Calculated properties

## L12 trinickel silicide
PBE results
mean atomic volume: 10.8 Å³ per atom

## wurtzite beryllia, (0001) biaxial strain, ε = +3.6%
GW (G0W0 from PBE) results
calculated electronic band gap: 9.35 eV
lab value: unstrained BeO (P63mc): band gap = 10.4 eV

## lanthanum scandium oxide (LaScO3) (R-3c), at the lattice parameters of LaLuO3
r2SCAN results
mean nearest-neighbour (NN) spacing: 2.224 angstrom
avg. NN distance at the Sc site (6 neighbors): 2.178 angstrom

## SnPbGe2 (R3m)
PET-OMat-S (machine-learned potential) results
frequency of the lowest Γ-point optical mode (negative values denote imaginary frequencies): 31.35 1/cm

## In4Ga2PAs5 (P3m1), at 1.5 GPa
LDA results
mean atomic volume: 24.8 Å³ per atom

## SiO2 (P3121), +1.2% biaxial strain in the (0001) plane
PBEsol results
static dielectric constant κ: 4.7
lab value: unstrained SiO2 (quartz, P3121): static permittivity = 4.3 (single crystal, low frequency)

## As7Ga5In2 (R3m), (0001) biaxial strain, ε = +1%
PBE results
strain energy per atom: 1.795 meV atom⁻¹
average in-plane stress (tensile positive): 1.196 GPa

## ordered Ba0.5Ca0.5F2 (R-3m)
LDA results
remark: doubtful: it includes the strain energy of another functional's geometry
ΔE_f: -4.06 eV atom⁻¹